DFT results

## C14H8O3 [P21212, orthorhombic]
r²SCAN+rVV10 results
effective mass of electrons: 4.00 m0

## intermetallic Sc5Rh4Al [P4/mmm, tetragonal]
DFT (r2SCAN) results
Sc 3d projected DOS at the Fermi level (states/eV per Sc atom): 0.30
Rh 4d projected DOS at the Fermi level (states/eV per Rh atom): 0.27
Al 3p projected DOS at the Fermi level (states/eV per Al atom): 0.20

## Pd4S [P-421c]
DFT (r2SCAN) results
Bader volume averaged over Pd sites: 15.4 Å^3
Bader volume averaged over S sites: 12.7 Å^3

## Rb2YScTe4 [P2/m]
r²SCAN with spin–orbit coupling results
spin splitting of the valence band: 0.00 meV
VB spin-splitting coefficient α: 0.00 eV Å
spin-orbit-induced spin splitting in the conduction band: 0.00 meV
spin-splitting coefficient α_CB: 0.00 eV Å